Calculated properties

| compound | symmetry | method | bulk modulus [GPa] |
|---|---|---|---|
| pyrite-type ruthenium diselenide | - | r²SCAN+D3(BJ) | 156 |
| trigonal HgMg2S2Se | P3m1 | MACE-MPA-0 (machine-learned potential) | 49 |
| tetragonal Pd5CdSb | P4/mmm | PET-OMAD-S (machine-learned potential) | 148 |
| RbLi2BrCl2 | Immm | DFT (PBEsol) | 23 |